DFT results

r²SCAN run on S3 Sc1 Zr1 (space group P2_1/m) finished: field gradient Vzz (Sc) = -0.86 ×10²¹ V/m², field gradient's asymmetry (Sc) = 0.08, quadrupole coupling size (Sc) = 4.58 MHz, highest NQR line (Sc) = 0.981 MHz, field gradient Vzz (Zr) = -2.68 ×10²¹ V/m², field gradient's asymmetry (Zr) = 0.78
r²SCAN run on Bi2 P1 Pd3 (space group Cmcm) finished: volume = 20.9 Å³ per atom
r2SCAN+U run on O16 V9 Zn3 (space group C2) finished: energy of formation = -2.35 eV per atom
r²SCAN run on Ba4 Cr1 O12 Pa3 (space group Im-3m) finished: nearest neighbours (Cr–O) = 2.09 Å, nearest neighbours (Pa–O) = 2.17 Å, nearest neighbours (Ba–O) = 3.07 Å
r²SCAN run on Ge1 Ir2 Zn1 (space group P4/mmm) finished: quadrupole coupling size (Ge) = 6.64 MHz, highest NQR line (Ge) = 1.11 MHz
r²SCAN run on K2 O4 Ru1 (space group Pnma) finished: density = 3.22 g/cm³
r²SCAN run on Sc2CuZn3 (space group Pmm2) finished: interband ε2 (0.5 eV) = 72, interband ε2 (0.75 eV) = 56, interband ε2 (1 eV) = 27, interband ε2 (1.25 eV) = 20, interband ε2 (1.5 eV) = 17, interband ε2 (2 eV) = 11
HSE run on F6 Mn1 Ti1 (space group Fm-3m) finished: theoretical least direct gap = 4.02 eV
r²SCAN run on MoNi2Pt (space group Pnma) finished: states at Fermi level with spin-orbit coupling = 0.75 per eV per atom
r²SCAN run on Ga4 La1 Ti2 (space group I4/mmm) finished: mean Bader charge (La) = 1.32 e, mean Bader charge (Ti) = 0.99 e, mean Bader charge (Ga) = -0.82 e
r²SCAN run on Bi1 Ir1 Mg1 O6 (space group P-31c) finished: bulk over shear modulus = 1.90, longitudinal sound speed = 5.02 km/s, transverse sound speed = 2.79 km/s, mean sound speed = 3.11 km/s, Debye temperature = 404 K, minimum lattice thermal conductivity = 1.1 W/(m K)
r2SCAN + SOC run on H1 Na1 O6 P2 (space group C2/c) finished: valence spin splitting = 0.00 meV, valence spin splitting coefficient α = 0.00 eV Å, conduction spin splitting = 0.00 meV, conduction spin splitting coefficient α = 0.00 eV Å
r2SCAN+U run on MgVSiO5 (space group Cc) finished: mean Bader charge (Mg) = 1.78 e, mean Bader charge (V) = 2.23 e, mean Bader charge (Si) = 3.31 e, mean Bader charge (O) = -1.46 e
r²SCAN run on ordered Mg0.5Zn0.5S (space group P3m1) finished: shear modulus = 25.8 GPa, Young's modulus = 68.6 GPa, Poisson ratio = 0.33, density = 3.02 g/cm³, hydrostatic bulk modulus = 67.5 GPa, universal anisotropy index = 0.20
r²SCAN run on Ce2 Mn1 N3 (space group Immm) finished: permittivity at 633 nm (ε1) = 12, permittivity at 633 nm (ε2) = 10
r²SCAN run on Al6 Gd2 Pt1 Si4 (space group R-3m) finished: net moment = 1.10 μB per atom